BaSr2CaS4 in Cmmm; DFT-HSE06; hole mass (harmonic mean over directions) 0.538 m_e; energy of mixing from BaSr3S4 and BaCa3S4 in the Cmmm structure -4.348 meV/atom
Sc3Sb2S in P-3m1; DFT-HSE06; density of states within about 0.2 eV of the Fermi level 0.273 states/eV per atom
CaZnMo2O8 in I-4; SG4; mean electronic relative permittivity 4.755; long-wavelength refractive index (mean over directions) 2.180; birefringence (extraordinary less ordinary index) -0.021
MgAgScTe3 in Cm; DFT-PBEsol (remark: doubtful); electron effective mass 0.90 electron masses
HfMnCuRh in F-43m; DFT (LDA); magnetic moment 0.93 μB per atom
NaSr2LaSe4 in P2/m; r²SCAN+D3(BJ); mean electronic relative permittivity 5.104; long-wavelength refractive index (mean over directions) 2.259
Ag2GeTeO6 in R3; DFT (LDA); calculated smallest direct gap 0.297 eV
HfCoNiSi2 in I-4m2; DFT-r2SCAN; lowest optical phonon at the zone centre (negative if imaginary) 134.9 cm⁻¹
LaHgHfAs3 in P2_1/m; DFT-HSE06; density of states within about 0.4 eV of the Fermi level 0.187 states/eV per atom
Zr2ScPt3Pd3In3 in Imm2; DFT-r2SCAN; formation energy -0.91 eV per atom
KAlS2 in R-3m; DFT-r2SCAN; formation energy -1.37 eV per atom
Hf2PdH2 in I4/mmm; SevenNet-0 (machine-learned potential); volume 12.7 Å³ per atom